1. HfZrO4 (HZO) (Pc), complex formed by a nitrogen-on-oxygen substitution and an yttrium-on-hafnium substitution (N_O–Y_Hf), an ordered alloy, in its lowest form at each charge: r2SCAN (remark: not checked against measurements) lowest principal value of the defect elastic dipole, q = +2, Fermi energy at the valence-band maximum (expansion positive) 9.5 eV, intermediate principal value of the force dipole tensor (elastic dipole, positive for dilation of the crystal) in the +2 charge state, E_F at the valence band top 19.6 eV, largest principal value of the elastic dipole tensor in charge state +2 with the Fermi level at the VBM (positive for lattice expansion) 20.9 eV
2. rutile stannic oxide (P4_2/mnm), calcium-on-tin substitution (Ca_Sn), charge +1, spin 3/2, about Cs symmetry, nucleus: Sn with 6 O at 1.98 to 2.13 Å, 2.13 Å from the atom with the most spin: DD-PBE0 on HSE06 geometries (remark: the ground state is unsure; the isotropic part lacks core polarization) isotropic component of the tin-119 hyperfine tensor 40.7 MHz, ¹¹⁹Sn dipolar hyperfine coupling T (A∥ = a_iso + 2T) 1.37 MHz
3. Sc2O3 in non-crystalline form, one N2 molecule, at one cell's lowest site, centred 2.39 Å from the nearest atom of the undisturbed glass, closest contact N to Sc 2.44 Å, at rest: r²SCAN+rVV10 (remark: a learned potential made the glass; for the intact gas, which may also react with the glass) harmonic wavenumber ν̃ of the highest-frequency guest mode in a rigid glass matrix 2370 cm^-1, ω_harm of the guest (2nd highest mode, fixed host) 330 cm^-1, 3rd highest harmonic vibrational wavenumber of the guest in the rigid glass 320 cm^-1, 4th highest harmonic frequency from the guest-only partial Hessian 260 cm^-1, 5th highest harmonic frequency from the guest-only partial Hessian 250 cm^-1, 6th highest harmonic frequency from the guest-only partial Hessian 140 cm^-1
4. amorphous InGaZnO_x (In/Ga/Zn molar ratio 2/3/1), O atom (bonded to 1 In, 1 Ga and 2 Zn; 3.76 Å from the defect) at an O vacancy (charge +2; the missing O was bonded to 1 In and 2 Ga; nearest metals Ga at 2.4 Å, In at 2.5 Å, Ga at 3.4 Å, In at 3.4 Å and Ga at 3.4 Å): HSE06 on r²SCAN geometries (remark: such values missed their lab check; a learned potential made the glass; includes a lasting rearrangement of the glass; the sign means little, as η is near 1) ¹⁷O quadrupole coupling constant (C_Q) 3.11 MHz